r²SCAN run on CrMn2Ni9 in P4/mmm, no. 123 finished: 3d-projected local density of states at the Fermi level per eV per chromium atom = 1.14, 3d-projected local density of states at the Fermi level per eV per manganese atom = 0.14, 3d-projected local density of states at the Fermi level per eV per nickel atom = 0.50
r²SCAN run on Rb2PbZr3O8 in R3m, no. 160 finished: splitting of the top two valence bands = 0.22 eV